When Bi$_3$SbS$_4$Te$_2$ [Pm] is calculated with rVV10, the mean separation ⟨d⟩ between bismuth and its 3 closest neighbors is 2.821 Å and the mean separation ⟨d⟩ between antimony and its 3 closest neighbors is 2.682 Å.

When CaBiSbTiO$_6$ [R3] is calculated with r²SCAN (remark: doubtful: two programs disagree under PBEsol), the mean separation ⟨d⟩ between bismuth and its 3 closest neighbors is 2.150 Å.

When Cs$_4$Bi$_3$SbN$_4$ [Cm] is calculated with r²SCAN, the mean separation ⟨d⟩ between bismuth and its 3 closest neighbors is 3.140 Å and the mean separation ⟨d⟩ between antimony and its 3 closest neighbors is 3.095 Å.